First-principles data

Formula	Symmetry	Theory	Result
Mg2HgF6	P-31m	r2SCAN	formation energy per atom -3.1 eV per atom
KInS$_{2}$	R$\bar{3}$m	r2SCAN+rVV10	maximum eigenvalue of the hole effective-mass tensor 5.62 m_e; energy separation to the next band at the valence band maximum 0.47 eV; minimum energy separation to the next conduction band for states near the CBM 1.95 eV; minimum splitting between the top two valence bands near the VBM 0.00 eV
Zr$_{2}$CAs	P6$_{3}$/mmc	r2SCAN	cell volume per atom 16 Å³/atom
LiLaSnS$_{4}$	Ama2	r2SCAN+rVV10	theoretical density 3.96 g/cc; E$_{hull}$ (compound itself excluded from the hull) 40 meV per atom; E$_{coh}$ per atom 4.55 eV per atom
Rb$_{3}$Lu$_{2}$(AsO$_{4}$)$_{3}$	C2	r2SCAN	electronic dielectric constant 3.02; lowest zone-center optical phonon frequency 45 cm^-1; maximum phonon frequency ω$_{max}$ at Γ (with NAC) 927 cm^-1
CaLaOs$_{4}$B$_{4}$	P4/mmm	r2SCAN+rVV10	calculated band gap E$_{g}$ 0.0 eV
GaBr$_{2}$O$_{4}$(ClO$_{2}$)	P1	HSE06, on the structure from r2SCAN, of the electrons alone, at long wavelengths	n$_{HSE06}$ 1.658; HSE06 birefringence 0.322
GaB2P3O12	C2	r2SCAN	theoretical density 2.99 g/cc; E$_{hull}$ (compound itself excluded from the hull) 17 meV per atom; E$_{coh}$ per atom 5.71 eV per atom
ordered K$_{0.25}$Na$_{0.75}$Cl	Pm$\bar{3}$m	r2SCAN+rVV10	theoretical density 2.14 g/cc; E$_{hull}$ (compound itself excluded from the hull) 48 meV per atom; E$_{coh}$ per atom 3.33 eV per atom
Li$_{2}$SrPb	Fm$\bar{3}$m	r2SCAN	cell volume per atom 24 Å³/atom
KMn$_{2}$AsS	I4mm	r2SCAN, averaged at 300 K	average effective mass of holes 0.48 m_e
Sc$_{2}$Ni$_{4}$PbSn	P4/mmm	PBEsol, fully quasi-harmonic	direction-averaged CLTE (PBEsol, full QHA, T = 300 K) 17.3 ×10⁻⁶ K⁻¹
Ag$_{3}$V$_{5}$O$_{14}$	P31m	HSE06	calculated minimum direct band gap 3.35 eV
Ba$_{2}$LuSbO$_{6}$	Fm$\bar{3}$m	r2SCAN	static relative permittivity 20
Heusler ScPt$_{2}$Al	-	r2SCAN	net magnetization 0.0 μB/atom
Tl$_{4}$NbMoS$_{4}$	Pm	rev-vdW-DF2	cell volume per atom 23 Å³/atom